DFT results

At the r²SCAN with HSE06 band edges level, F on O's site in Ca3SbBO3 (P63/mmc) (in the growth that favours it most) (remark: further charges may be stable) shows a formation energy with Fermi level at valence band top (charge +1) of 0.24 eV, a formation energy with Fermi level at valence band top (charge 0) of 2.71 eV and a formation energy with Fermi level at valence band top (charge -1) of 4.99 eV. According to r²SCAN+rVV10 with HSE06 band edges, a phosphorus-for-selenium substitution (P_{Se}) in monoclinic ZrSe3 (zirconium triselenide) (P2_1/m) (reduced coordinates (0.04, 0.25, 0.83), position 2e) has a zero phonon line (electron capture at charge 0) of 0.60 eV, a relaxation energy (electron capture at charge 0) of 0.24 eV, a mean phonon energy (electron capture at charge 0) of 25 meV, a lower bound on the Huang Rhys factor (electron capture at charge 0) of 9.7, a classical barrier to nonradiative capture (electron capture at charge 0) of 0.14 eV and an emission peak if radiative (electron capture at charge 0) of 0.36 eV.